DFT results

We ran r²SCAN on HfCo2Ga in P63/mmc (remark: doubtful: the cells may be in different spin or electronic states, so their differences needn't come from the stated change) and found that its DOS near E_F (about ±0.4 eV) is 1.121 states/eV per atom.
When the (110) surface plane of Ca3SnSe4 in P4/mmm (8.8-Å-thick slab) is calculated with SCAN+rVV10 (remark: doubtful: it includes the strain energy of another functional's geometry), the specific surface energy is 0.5 J m-2.
When the (100) surface plane of Y2ScAu in Imm2 (10.7-Å-thick slab) is calculated with GGA-PBEsol, the specific surface energy is 1.3 J m-2.
When the point defect Sr_Eu in KEuPdO3 in C2/m (substituted fraction x = 1/6) is calculated with GGA-PBEsol, the unit-cell parameter a is 13.06 Å, the b is 3.894 Å, the unit cell dimension c is 7.341 Å, the average of the 7 shortest interatomic distances from the doping site is 2.566 Å and the change in cell volume per atom is 0.652 %.
When the (100) surface of Cd5S2Se3 in I-4m2 (6.3 Å film) is calculated with r2SCAN+D3(BJ), the electron affinity is 4.0 eV.
We ran optB86b-vdW on the (100) surface of SrRu2SiP in I4mm (8.2 Å film) and found that its DOS near E_F (about ±0.2 eV) is 0.612 states/eV per atom.
When the (100) surface of CuClI in P-1 (12.1 Å film) is calculated with GGA-PBEsol, the WF is 6.1 eV.
We ran rVV10 on Hf2Zr2Zn2In5 in Pm (remark: doubtful: it includes the strain energy of another functional's geometry) and found that its excess enthalpy over a mechanical mixture of P2/m Zr4Zn2In5 and P2/m Hf4Zn2In5 is 0.010 meV atom⁻¹.